Computed values

TaNbAl2 in P4/mmm by r2SCAN → average net Bader charge per Ta atom -0.36 e, average net Bader charge per Nb atom 0.10 e, average net Bader charge per Al atom 0.13 e
NaTlCoCl4 in P21/m by r2SCAN+U+rVV10 → formation energy per atom -1.35 eV atom⁻¹
AST zeolite SiO2 in Fm-3m by r2SCAN → mean Bader atomic volume of silicon 2.7 Å³, mean Bader atomic volume of oxygen 18.4 Å³
Li2TlCrF8 in Cmmm by r2SCAN+U → electron effective mass m* 0.83 m0
Rb3Na3CdBr8 in R-3m by r2SCAN+rVV10 → mean atomic volume 33.3 Å³ per atom
CsNaThF6 in P-3 by r2SCAN → per-atom electron population of the occupied F(2p) states 5.6, occupied F 2p band centre relative to the VBM -1.10 eV
6H-Ba4Ta2O9 in P63/m by r2SCAN → shear modulus μ 34.8 GPa, Young's modulus of elasticity 91.4 GPa, negative ratio of transverse to axial strain 0.32, density 6.59 g/cc, bulk modulus under hydrostatic loading 81.0 GPa, universal anisotropic index 0.09
CoBe2 in Cmcm by r2SCAN → Co 3d PDOS at EF (states/eV/Co atom) 0.60
Tl2PbCu(NO2)6 in Fmmm by r2SCAN+U → average net Bader charge per Tl atom 0.91 e, average net Bader charge per Pb atom 1.45 e, average net Bader charge per Cu atom 1.07 e, average net Bader charge per N atom 0.48 e, average net Bader charge per O atom -0.60 e
C26H26Br2O2P2 in P-1 by r2SCAN+rVV10 shifted to the HSE06 gap → refractive index in the long-wavelength limit 1.78, high-frequency relative permittivity 3.18, refractive index at 589 nm 1.83, long-wavelength Δn 0.216, birefringence at a wavelength of 589 nm 0.238, Abbe no. 25
ScPuO4 in R-3m by HSE06 → calculated bandgap 2.60 eV
V3CoNi2 in P4/mmm by r2SCAN → plasma frequency ωp 4.93 eV, RMS Fermi velocity 3.38 ×10⁵ m/s, bulk resistivity × electron mean free path 7.48 ×10⁻¹⁶ Ω m², lowest Drude plasma frequency 3.50 eV, maximum plasma frequency 5.51 eV, ρ0λ along the best axis 5.98 ×10⁻¹⁶ Ω m²
Ca2GdSbO6 in Pc by r2SCAN → mean local plus induced spin moment per Gd atom 7 μ_B
Hg3GeO4 in P1 by r2SCAN+rVV10 shifted to the HSE06 gap → n(589 nm) at 48° from the a axis 2.19, refractive index at 589 nm in a direction 36° from the b axis 2.26, refractive index at 589 nm in another direction 48° from the a axis 2.70
Ti3Pt2In3 in P-62m by r2SCAN → Ti 3d PDOS at EF (states/eV/Ti atom) 0.53, Pt 5d PDOS at EF (states/eV/Pt atom) 0.26, In 5s PDOS at EF (states/eV/In atom) 0.030, In 5p PDOS at EF (states/eV/In atom) 0.091
C6H6BrNO2 in P21/c by r2SCAN + spin-orbit coupling → band gap Eg including spin-orbit coupling (r2SCAN) 2.39 eV
ScRh4Sn6 in I-42m by r2SCAN → NN Rh–Sn separation 2.57 Å, NN Sc–Rh separation 3.12 Å
Ra2NpS4 in Pbam by HSE06 → calculated bandgap 2.42 eV
Ag2Pd(SO4)2 in P-1 by r2SCAN → per-atom electron population of the occupied Ag(4d) states 9.9, occupied Ag 4d band centre relative to the VBM -1.10 eV, per-atom electron population of the occupied Pd(4d) states 8.6, occupied Pd 4d band centre relative to the VBM -1.57 eV, per-atom electron population of the occupied S(3p) states 1.2, occupied S 3p band centre relative to the VBM -7.45 eV
EuIr2Ge2 in I4/mmm by r2SCAN → optical dielectric constant (real part, 633 nm) 2.7, imaginary part of the dielectric function at 633 nm 14
WCoRu2 in P4/mmm by r2SCAN → optical dielectric constant (real part, 633 nm) -4.6, imaginary part of the dielectric function at 633 nm 51
FeGa2SeS3 in P1 by r2SCAN → NN Ga–S separation 2.28 Å, NN Fe–S separation 2.33 Å, NN Ga–Se separation 2.40 Å
nitromagnesite (Mg(NO3)2·6H2O) by r2SCAN+rVV10 → E(VB) − E(VB−1) 0.00 eV
La2Mg4NiAu in Amm2 by r2SCAN → ε2^inter(0.5 eV) 65, ε2^inter(0.75 eV) 43, ε2^inter(1 eV) 30, ε2^inter(1.25 eV) 24, ε2^inter(1.5 eV) 27, ε2^inter(2 eV) 23